Calculated properties

| compound | case | functional | length of lattice vector a [Å] | cell parameter along the c axis [Å] | ρ_calc [g/cm³] | mean nearest-neighbour distance [Å] | minimum first-shell coordination distance d_min of O [Å] | longest O bond length in the first coordination shell [Å] | expt. |
|---|---|---|---|---|---|---|---|---|---|
| powellite (CaMoO₄) | +1% equibiaxial strain in (001) | PBEsol | 5.262 | 11.22 | 4.276 | 1.888 | 1.782 | 1.782 | unstrained CaMoO4 (powellite (scheelite type), I41/a): density = 4.256 g/cm³ (298 K, X-ray density, X-ray diffraction); unstrained CaMoO4 (scheelite type, I41/a): a = 5.223, c = 11.43 Å |